DFT results

With GW (G0W0@HSE06), we obtain for orthorhombic Cd₂HgSe₃ (space group Imm2) a calculated minimum direct band gap of 1.048 eV.